When SiH2(NiPr2)⁻ formation through loss of neutral SiH3 in DEA to gaseous Si2H5(NiPr2) (parent molecule: (diisopropylamino)disilane) is calculated with r2SCAN-D4//ωB97X-D3(BJ) (remark: not checked against measurements), the thermochemical onset at 0 K is 1.92 eV.
When the gas-phase ion-pair process e⁻ + RuCl2(OH) → RuCl2⁺ + OH⁻ + e⁻ is calculated with r2SCAN-D4//ωB97X-D3(BJ) (remark: not checked against measurements; a ground state's spin is unsure), the thermochemical onset at 0 K is 10.58 eV.
We ran r2SCAN-D4//ωB97X-D3(BJ) on the Ti(SiH3)Cl2⁺ (rearranged) + Cl + 2e⁻ channel in the electron ionization of gas-phase Ti(SiH3)Cl3 (remark: not checked against measurements) and found that its thermochemical onset at 0 K is 12.42 eV.
We ran ωB97M-V//ωB97X-D3(BJ) on WCl⁻ formation through loss of neutral NH2 in DEA to gaseous WCl(NH2) (remark: not checked against measurements; a ground state's spin is unsure) and found that its thermochemical onset at 0 K is 2.51 eV.